| Formula | Space group | System | Theory | Remark | Result |
|---|---|---|---|---|---|
| Ce-alloyed polar Pca2₁ HfO2 with Ce on 25% of cation sites | - | unstressed, disorder represented by a single Hf24Ce8O64 quasirandom cell | r2SCAN+rVV10 | not checked against measurements | bulk modulus (Voigt–Reuss–Hill average) 218 GPa; isotropic aggregate shear modulus, (G_V + G_R)/2 97 GPa |
| pristine W(110) compared to a-SiO2 with a surface OH density of 4.1 per nm² | - | initial uptake of tetrakis(ethylmethylamido)hafnium after the inhibitor 3-hexyne (100 Pa; a layer with a one-molecule gap in each cell wherever it stays), p_precursor = 10 Pa | transition-state theory on rev-vdW-DF2//r2SCAN+rVV10 (no better than guessing on published processes) | this method missed its lab check on sticking probabilities; first steps on ideal surfaces, not a film's selectivity; one patch of a glass that a learned potential made; the slab has a lower form; this approach missed its lab check on selectivity; uptake on SiO2 may be too high; uptake on W(110) is rough | log10[uptake rate on W(110) / uptake rate on SiO2] at 150 °C -9.4; log10[uptake rate on W(110) / uptake rate on SiO2] at 250 °C -9.7; log10[uptake rate on W(110) / uptake rate on SiO2] at 350 °C -9.9 |
| PZT 50/50 | R3m, rhombohedral | F dopant on an O site (F(O)), 9b site, 1 Ti and 1 Zr neighbors at an average distance of 2.05 Å | DFT-HSE06 | the host's gap is unsure; this method missed its lab check | (1+/0) thermodynamic transition level above the valence band edge 3.10 eV; (1+/0) thermodynamic transition level below the conduction band edge 0.83 eV |
| gas-phase dissociation ZrF4(PMe3) → ZrF4 + PMe3 | - | - | ωB97M-V//ωB97X-D3(BJ) | not checked against measurements | BDE(0 K) 0.83 eV |
| one Zr atom on free-standing monolayer 1H-TaS2 with two S vacancies, one in each face and as close as they can be | - | at the transition state for passing through | rev-vdW-DF2 | - | distance from the sheet's mid-plane 0.43 angstrom; QTAIM charge of Zr 1.28 e; m_Hirshfeld(Zr) 0.00 Bohr magnetons; net spin moment 0 Bohr magnetons; shortest Zr-S distance 2.59 angstrom; shortest Zr-Ta distance 2.70 angstrom |
| the gas-phase ion-pair formation e⁻ + SnH2(tBu) → SnH2⁻ + tBu⁺ + e⁻ | - | - | CCSD(T)//ωB97X-D3(BJ) | not checked against measurements | thermodynamic threshold (T = 0 K) 7.03 eV |
| gaseous NbBr2 | - | - | PBE0-D3(BJ) | - | r(Nb-Br) between the central atom and the ligand 2.436 angstrom; IAO atomic charge at the Nb centre 0.72 e; QTAIM atomic charge q(Nb) at the central atom 1.18 e |
| amorphous mixed oxide of indium, gallium and zinc in the atomic proportions 3:2:1 | - | O atom (bonded to 3 In and 1 Ga; 2.55 Å from the defect) at an O vacancy holding two H (charge +2; as one H on metal and a hydroxyl; the missing O was bonded to 2 In, 1 Ga and 1 Zn; nearest metals Ga at 1.9 Å, Zn at 2.4 Å, In at 2.7 Å, In at 3.0 Å and In at 3.7 Å) | LAK on r2SCAN geometries | such values missed their lab check; a learned potential made the glass | ¹⁷O quadrupole coupling C_Q (eQV_zz/h) 2.12 MHz |